Calculations on a Ga atom (bonded to 4 O; 2.00 Å from the defect) at an O vacancy (charge +2; the missing O was bonded to 3 Ga; nearest metals Ga at 2.0 Å, Ga at 2.1 Å, Ga at 2.2 Å, Ga at 2.9 Å and Ga at 3.5 Å) in amorphous 1:4:1 indium-gallium-zinc oxide with DFT-r2SCAN (remark: such values missed their lab check; a learned potential made the glass; includes a lasting rearrangement of the glass) yield a quadrupole coupling C_Q of ⁷¹Ga of 25.5 MHz and a field-gradient asymmetry η of 0.67. With LAK on r²SCAN geometries, we obtain for a Ga atom (bonded to 5 O at 1.89 to 2.08 Å) in amorphous 2:1:2 indium-gallium-zinc oxide (pristine, quenched model 2) (remark: such values missed their lab check; a learned potential made the glass) a quadrupole coupling C_Q of ⁷¹Ga of 13.8 MHz. With DFT-r2SCAN, we obtain for a Ga atom (bonded to 4 O; 3.48 Å from the defect) at an O vacancy (charge +2; the missing O was bonded to 1 In, 2 Ga and 1 Zn; nearest metals Ga at 2.2 Å, Ga at 2.2 Å, In at 2.3 Å, Zn at 2.7 Å and In at 3.3 Å) in InGaZnO$_4$ in the amorphous phase (remark: such values missed their lab check; a learned potential made the glass; the sign means little, as η is near 1) a quadrupole coupling C_Q of ⁷¹Ga of 14.2 MHz and a field-gradient asymmetry η of 0.91. Calculations on a Ga atom (bonded to 4 O; to 5 O without the defect; 3.62 Å from the defect) at interstitial H (charge +1; as a hydroxyl; nearest metals Ga at 2.3 Å, Zn at 2.4 Å, Ga at 2.7 Å, Zn at 2.9 Å and Ga at 3.6 Å) in amorphous 1:1:2 indium-gallium-zinc oxide with LAK on r²SCAN geometries (remark: such values missed their lab check; a learned potential made the glass) yield a quadrupole coupling C_Q of ⁷¹Ga of -13.3 MHz. Calculations on a Ga atom (bonded to 4 O; 3.80 Å from the defect) at an O vacancy holding one H (charge +1; as H on metal; the missing O was bonded to 1 In and 2 Ga; nearest metals Ga at 1.9 Å, Ga at 1.9 Å, In at 2.7 Å, Zn at 3.4 Å and In at 3.5 Å) in amorphous 1:3:2 indium-gallium-zinc oxide with LAK on r²SCAN geometries (remark: such values missed their lab check; a learned potential made the glass) yield a quadrupole coupling C_Q of ⁷¹Ga of -14.0 MHz. Calculations on a Ga atom (bonded to 5 O and 1 H; to 5 O without the defect; 1.96 Å from the defect) at an O vacancy holding two H (charge 0; as two H on metals; the missing O was bonded to 1 Ga and 3 Zn; nearest metals Zn at 1.7 Å, Zn at 1.9 Å, Zn at 1.9 Å, Ga at 2.4 Å and In at 3.5 Å) in amorphous In-Ga-Zn oxide (In:Ga:Zn = 1:2:1) with HSE06 on r²SCAN geometries (remark: such values missed their lab check; a learned potential made the glass; includes a lasting rearrangement of the glass) yield a quadrupole coupling C_Q of ⁷¹Ga of 23.8 MHz. Calculations on a Ga atom (with a share of the trapped electrons; neighbours O at 1.82, 1.83 and 1.91 Å; nearest metal Ga at 2.48 Å; 3.33 Å from the defect) at an O vacancy holding one H (charge -1; as H on metal; the missing O was bonded to 1 In, 1 Ga and 1 Zn; nearest metals Zn at 1.9 Å, In at 2.2 Å, Ga at 2.4 Å, Ga at 3.0 Å and Ga at 3.4 Å) in amorphous 2:1:1 indium-gallium-zinc oxide with DFT-r2SCAN (remark: such values missed their lab check; a learned potential made the glass; metals trap two of the electrons, and in HSE06 such forms are almost never as stable as charge +1; includes a lasting rearrangement of the glass; the sign means little, as η is near 1) yield a quadrupole coupling C_Q of ⁷¹Ga of -15.6 MHz and a field-gradient asymmetry η of 0.83. Calculations on a Ga atom (bonded to 4 O at 1.83 to 1.92 Å) in amorphous 2:2:1 indium-gallium-zinc oxide (pristine, quenched model 3) with HSE06 on r²SCAN geometries (remark: such values missed their lab check; a learned potential made the glass) yield a quadrupole coupling C_Q of ⁷¹Ga of 23.7 MHz. With HSE06 on r²SCAN geometries, we obtain for a Ga atom (bonded to 5 O; 3.87 Å from the defect) at an O vacancy holding one H (charge -1; as H on metal; the missing O was bonded to 2 Ga and 2 Zn; nearest metals Ga at 1.1 Å, Ga at 1.7 Å, Zn at 2.5 Å, Ga at 3.2 Å and Zn at 3.4 Å) in amorphous ternary oxide containing gallium and zinc in a mole ratio of 2 to 1 (remark: such values missed their lab check; a learned potential made the glass; metals trap two of the electrons, and in HSE06 such forms are almost never as stable as charge +1; includes a lasting rearrangement of the glass; the sign means little, as η is near 1) a quadrupole coupling C_Q of ⁷¹Ga of 4.9 MHz. With LAK on r²SCAN geometries, we obtain for a Ga atom (bonded to 4 O; 3.86 Å from the defect) at an O vacancy (charge 0; the missing O was bonded to 3 Ga; nearest metals Ga at 1.5 Å, Ga at 1.6 Å, Ga at 2.2 Å, Ga at 3.5 Å and Ga at 3.9 Å) in amorphous ternary oxide containing indium and gallium in a mole ratio of 1 to 5 (remark: such values missed their lab check; a learned potential made the glass) a quadrupole coupling C_Q of ⁷¹Ga of -11.1 MHz. With LAK on r²SCAN geometries, we obtain for a Ga atom (bonded to 4 O; 3.50 Å from the defect) at an O vacancy holding one H (charge +1; as H on metal; the missing O was bonded to 3 In and 1 Ga; nearest metals Ga at 2.0 Å, In at 2.3 Å, In at 2.4 Å, In at 2.5 Å and In at 2.9 Å) in amorphous 3:1:1 indium-gallium-zinc oxide (remark: such values missed their lab check; a learned potential made the glass) a quadrupole coupling C_Q of ⁷¹Ga of 33.6 MHz. With DFT-r2SCAN, we obtain for a Ga atom (bonded to 4 O at 1.84 to 1.85 Å) in amorphous 2:3:1 indium-gallium-zinc oxide (pristine, quenched model 2) (remark: such values missed their lab check; a learned potential made the glass) a quadrupole coupling C_Q of ⁷¹Ga of 11.0 MHz and a field-gradient asymmetry η of 0.14.